bare TiN(100) versus amorphous SiO2 with 4.1 OH per nm², initial uptake of MoO2Br2 after the inhibitor acetylacetone (enol) (100 Pa; a full layer wherever it stays), precursor at 10 Pa by transition-state theory on r2SCAN+rVV10 (no better than guessing on published processes) (remark: this method missed its lab check on sticking probabilities; first steps on ideal surfaces, not a film's selectivity; one patch of a glass that a learned potential made; the limits are for a further step that takes 1 s or no time; the slab has a lower form; this approach missed its lab check on selectivity; uptake on TiN(100) is rough) => lower bound on log₁₀(r_TiN(100)/r_SiO₂) at 250 °C -9.1, lower bound on log₁₀(r_TiN(100)/r_SiO₂) at 400 °C -10.0, lower bound on log₁₀(r_TiN(100)/r_SiO₂) at 550 °C -10.5, upper-bound log10 uptake-rate ratio TiN(100)/SiO₂ at 250 °C 0.1, upper-bound log10 uptake-rate ratio TiN(100)/SiO₂ at 400 °C -0.1, upper-bound log10 uptake-rate ratio TiN(100)/SiO₂ at 550 °C -0.3